[HSE06] CsCu2Cl2I(100) surface in P21/m, 21.2 Å thick layer: surface energy = 0.11 J/m²
[LDA] MgNiIn(100) surface in Pnma, 4.3 Å thick layer (remark: doubtful: it includes the strain energy of another functional's geometry): surface energy = 1.31 J/m²
[HSE06] ScInS2(11-20) surface in P63/mmc, 9.2 Å thick layer: surface energy = 0.57 J/m²
[vdW-DF-cx] BaRhIrSn2 in P4/nmm, (100) surface, 6.9 Å film (remark: doubtful: it includes the strain energy of another functional's geometry): surface energy = 1.20 J/m²
[non-SCC DFTB (tight binding)] Si2C(110) surface in I41/amd, 4.6 Å thick layer: surface energy = 1.89 J/m²
[PET-OMat-S (machine-learned potential)] L21 MnRu2Ga(110) surface, 4.2 Å thick layer (remark: not the ground state): surface energy = 2.18 J/m²
[PBEsol] Ag2Zn3Ga2(001) surface in C2/m, 6.5 Å thick layer: surface energy = 0.75 J/m²
[r2SCAN+SOC] La3RhSe2 in I4/mmm, (110) surface, 12.1 Å film (remark: doubtful: it includes the strain energy of another functional's geometry): surface energy = 0.59 J/m²
[HSE12] LaNiAs2(100) surface in P4/nmm, 7.9 Å thick layer (remark: doubtful: it includes the strain energy of another functional's geometry): surface energy = 0.84 J/m²
[HSE06] Mg5In in R32, (10-10) surface, 6.3 Å film (remark: doubtful: it includes the strain energy of another functional's geometry): surface energy = 0.73 J/m²
[SevenNet-l3i5 (machine-learned potential)] MgFe6Ge4 in R-3m, (0001) surface, 19.5 Å film: surface energy = 1.35 J/m²
[PBEsol] Sc2ZrIn in I-4m2, (100) surface, 6.5 Å film: surface energy = 1.47 J/m²
[LDA (VWN)] Hf5CN4(110) surface in I4/mmm, 9.0 Å thick layer (remark: doubtful: it includes the strain energy of another functional's geometry): surface energy = 1.92 J/m²
[PBEsol+SOC] LiCeCu2P2(11-20) surface in P-3m1, 7.9 Å thick layer: surface energy = 1.27 J/m²
[PBEsol] NaFeGe2O6(001) surface in C2/c, 10.5 Å thick layer (remark: not the ground state): surface energy = 1.04 J/m²
[PBEsol] ordered ZrIn0.5Al0.5(100) surface in I-4m2, 6.2 Å thick layer: surface energy = 1.72 J/m²
[r2SCAN+rVV10] AuAlS2(010) surface in P2/c, 3.5 Å thick layer: surface energy = 0.27 J/m²
[N12-SX] InGa2Al3P6(100) surface in C2, 5.9 Å thick layer (remark: doubtful: it includes the strain energy of another functional's geometry): surface energy = 0.96 J/m²
[PBEsol] AuCu(110) surface in Pm-3m, 8.6 Å thick layer: surface energy = 1.28 J/m²
[HSEsol] Mg3In2Ga(010) surface in Cmmm, 20.4 Å thick layer (remark: doubtful: it includes the strain energy of another functional's geometry): surface energy = 0.74 J/m²
[HSE06] Ta4RhCo(101) surface in P4/mcc, 3.9 Å thick layer (remark: doubtful: it includes the strain energy of another functional's geometry): surface energy = 2.81 J/m²
[r2SCAN] TaWCN in P-6m2, (11-20) surface, 5.8 Å film: surface energy = 3.34 J/m²
[HSE06] TiV2Si6 in C222, (001) surface, 19.1 Å film (remark: doubtful: it includes the strain energy of another functional's geometry): surface energy = 2.48 J/m²
[r2SCAN+D3(BJ)] Sc2ZnN in Cmcm, (001) surface, 8.8 Å film: surface energy = 1.76 J/m²